DFT results

1. In3AlO6 (R3), +1.5% uniaxial strain along [1-100]: PBEsol theoretical band gap 1.65 eV